Calculations on a neutral In-site vacancy (VIn) in trigonal InGaBAs3 (space group No. 156) (24-atom cell) with DFT (PBEsol) yield a mean outward relaxation of the nearest neighbours around the defect of -0.434 angstrom and a largest displacement of a host atom of 0.545 angstrom. Calculations on Al4SnO8 (space group C2/m) with DFT (PBEsol) yield a lattice constant a of 11.67 angstrom, a b of 3.008 angstrom, a c-axis length of 9.379 angstrom and an interaxial angle β in the conventional cell of 123.0 degrees. With vdW-DF, we obtain for an atomically thin sheet of monoclinic MoSSe (space group No. 8) (1 layer) a calculated smallest direct gap of 1.609 eV. Calculations on fcc copper with r²SCAN+D3(BJ)-ATM yield a D(E) averaged from about 0.4 eV below to about 0.4 eV above EF of 0.319 states/eV per atom. Calculations on a neutral La vacancy in LaSbTe (space group P4/nmm) (24-atom cell, from the pure elements) with revTPSS (remark: doubtful: it includes the strain energy of another functional's geometry) yield a formation enthalpy of 6.14 eV. With DFT (PBE), we obtain for a (0001) slab of δ-Ni2Al3 (4.9 Å film) a work function φ of 4.32 eV. With DFT-LDA, we obtain for a Zr-on-Ti substitution (Zr_Ti) (site 2 of 2) in triclinic Ti2NbVO8 (space group No. 1) (1 in 6) a substitution energy of -0.83 eV. Calculations on an atomically thin sheet of rhombohedral MnSnCl6 (space group No. 146) (2 layers) with rev-vdW-DF2 (remark: doubtful: the reference from which the result counts may be unsound) yield an ionisation energy of 6.57 eV. Calculations on a (100) slab of orthorhombic Ru2NiAl3 (space group No. 65) (6.2 Å film) with DFT (PBE) yield a D(E) averaged from about 0.2 eV below to about 0.2 eV above EF of 0.735 states/eV per atom. With DFT (PBE), we obtain for monoclinic tungsten diarsenide (WAs2) (space group No. 12) a D(E) averaged from about 0.2 eV below to about 0.2 eV above EF of 0.409 states/eV per atom. Calculations on the (11-20) surface of In2CS (space group P3m1) (7.6 Å film) with HSE03 yield an ionisation energy of 5.17 eV. With r²SCAN+D3(BJ), we obtain for an atomically thin sheet of rhombohedral Sb2Se2Te (space group No. 166) (2 layers) an EA of 4.55 eV.